First-principles data

We ran PBEsol+DMFT on Zr at the Ti position (Zr_{Ti}) (6-fold site) in η-carbide-type Ti4Cu2O (1 in 16) and found that its maximum long-time d-shell magnetic moment in the paramagnetic phase is 0.437 μ_B and its instantaneous d-shell moment (maximum over sites) is 1.686 μ_B. We ran AM05 on the (010) facet of PbSbO2I (P21/m, #11) (10.6 Å film) and found that its surface energy per unit area is 0.3 J m-2. We ran DFT (r2SCAN) on Cs at the Ba position (Cs_{Ba}) (site 2 of 2) in Ba6NO3F2 (C2/m, #12) (1 in 18) and found that its cell parameter a is 6.861 Å, its unit cell dimension b is 11.91 Å, its unit-cell edge length c is 6.870 Å, its doped-site bond distance d_avg, averaged over the 6 nearest neighbours is 3.035 Å and its relative change in mean atomic volume is 1.404 %. We ran hybrid DFT (HSE06) on HfTi3Ta4Cr4 (P2/m, #10) and found that its D(E) averaged from about 0.4 eV below to about 0.4 eV above EF is 0.624 states/eV per atom and its energy relative to the composition-weighted average of TiTaCr and HfTaCr in their Imma forms is 8.320 meV/atom. When the (110) surface of Cs2ZrCl4Br2 (C2/m) (12.7 Å film) is calculated with HSEsol (remark: doubtful: it includes the strain energy of another functional's geometry), the surface energy per unit area is 0.1 J m-2. When the (010) surface of Co2AgCu2Al5 (Cm) (6.0 Å film) is calculated with HSE12s, the WF is 4.5 eV. When an atomically thin sheet of ordered GaTe0.5S0.5 (P-3m1, #164) (2 layers) is calculated with DFT (LDA), the electron affinity χ is 4.9 eV. When Y at the Sc position (Y_{Sc}) (site 2 of 2) in ScAl2N3 (Cm, #8) (1 in 6) is calculated with CAM-B3LYP, the calculated widest gap in the density of states around EF is 7.844 eV and the calculated energy of the lowest unoccupied state relative to the highest occupied state is 7.844 eV. We ran hybrid DFT (HSE06) on Ti2MoAl8Ni (P3m1) and found that its D(E) averaged from about 0.4 eV below to about 0.4 eV above EF is 0.382 states/eV per atom. When ZrNi2Si2 (I4/mmm) is calculated with PBEsol+DMFT, the maximum long-time d-shell magnetic moment in the paramagnetic phase is 0.053 μ_B and the instantaneous d-shell moment (maximum over sites) is 0.966 μ_B. We ran HISS on the (100) facet of NaBTiO4 (I-4, #82) (7.4 Å film) and found that its electron affinity χ is 3.8 eV. When the (010) facet of Fr4RbBr5 (Immm, #71) (3.6 Å film) is calculated with DFT (r2SCAN), the electron affinity χ is 1.1 eV. When Ti at the Mo position (Ti_{Mo}) in MoNi5 (F-43m, #216) (1 in 4) is calculated with hybrid DFT (HSE06) (remark: doubtful: it includes the strain energy of another functional's geometry), the substitution energy is -2.3 eV. When a neutral vacant S site (Va_{S}) in a sheet of Hf3SSe2Te3 (36-atom cell) is calculated with mTASK (remark: doubtful), the WF is 4.2 eV. When Sn at the Bi position (Sn_{Bi}) (site 1 of 2) in Sc4AsSbBi2 (P2/m, #10) (1 in 8) is calculated with DFT (r2SCAN), the cell parameter a is 7.148 Å, the unit cell dimension b is 4.103 Å, the unit-cell edge length c is 7.185 Å, the doped-site bond distance d_avg, averaged over the 6 nearest neighbours is 2.993 Å and the relative change in mean atomic volume is -0.316 %. When a neutral Br vacancy (next to 1 Ca and 2 Hg) in Ca2HgBr6 (C2/m) (27-atom cell) is calculated with r2SCAN+D3(BJ), the average outward relaxation of the first-neighbor shell around the defect is 0.185 Å and the largest displacement of a host atom is 0.249 Å. When the (001) surface of RbTlAu2I4 (I222) (8.7 Å film) is calculated with DFT (r2SCAN), the electron affinity χ is 3.1 eV. When a neutral C vacancy (site 1 of 2) in SnGe13C2 (Cm) (48-atom cell, from the pure elements) is calculated with MACE-MPA-0 (machine-learned potential), the defect formation enthalpy ΔHf is -2.3 eV. When the (10-10) facet of Ca2MgAg3 (P-3m1, #164) (4.3 Å film) is calculated with vdW-DF2 (remark: doubtful: it includes the strain energy of another functional's geometry), the surface energy per unit area is 0.7 J m-2. We ran vdW-DF3-opt1 on CaPdGa2Ge (I4mm, #107) and found that its D(E) averaged from about 0.2 eV below to about 0.2 eV above EF is 0.329 states/eV per atom. When Cl at the S position (Cl_{S}) (next to 1 Li) in Li2ThTl2S4 (C2/m, #12) (1 in 16) is calculated with DFT-PBEsol, the substitution energy is 0.4 eV. When a sheet of Ag2TeI6 (P-31m) (1 layer) is calculated with DFT (r2SCAN), the electron affinity χ is 4.2 eV. Measurements on undoped Mg2SiO4 (forsterite, Pnma) find an optical gap of 7.5 eV (single crystal, onset of absorption, possibly excitonic, band gap may be higher, optical transmission). We ran HISS on C at the O position (C_{O}) (site 1 of 2) in magnesium orthosilicate (P-3m1, #164) (1 in 24) and found that its calculated widest gap in the density of states around EF is 4.849 eV, its calculated energy of the lowest unoccupied state relative to the highest occupied state is 4.849 eV, its net spin magnetization integrated over the cell is 2 μ_B and its maximum spin magnetic moment on a single atom is 0.982 μ_B. We ran hybrid DFT (HSE06) on vanadium at the Ir position (site 1 of 2) in TaIr (Pmma, #51) (1 in 12) and found that its D(E) averaged from about 0.4 eV below to about 0.4 eV above EF is 0.600 states/eV per atom.